Compound	Space group	Case	Theory	Remark	Result
Ir₃Co₄	Imm2	-	BEEF-vdW	not the ground state	net magnetic moment μ 0.81 μB/atom
H₄Hg₂N₂BrCl	Pmm2	-	MACE-MPA-0+D3(BJ) (machine-learned potential)	-	bulk modulus 31 GPa
alpha-molybdic oxide	-	Se replacing O (site 3 of 3), 2.08% Se-doped	r²SCAN+rVV10	-	lattice parameter a 14.10 angstrom; unit-cell parameter b 3.718 angstrom; c lattice constant 3.905 angstrom; average distance from the impurity site to the 2 nearest atoms 2.405 angstrom; lattice volume change on a per-atom basis 3.475 %
RuPd₃Ni₂	P2/m	-	DFT-PBEsol	doubtful: it relaxed to a cell whose proportions differ from the given one's by over 8%	θD from elastic constants 403.2 K
Nb₅Se₄	I4/m	Lu replacing Nb (12-fold site), 1 out of 15	DFT-r2SCAN	-	ΔE_sub 0.23 eV
BaMg5Ga2	Immm	-	PET-MAD-S 1.6 (machine-learned potential)	without LO-TO splitting	highest phonon wavenumber at q = 0 (without LO–TO splitting) 280 cm^-1
Hf₅In	P4/mmm	-	DFT-r2SCAN	-	N(E) within ~0.4 eV of EF 0.987 states/eV per atom
MnCuGa(11-20) surface	P-6m2	10.2 Å thin film	DFT-PBEsol	-	electron work function 4.66 eV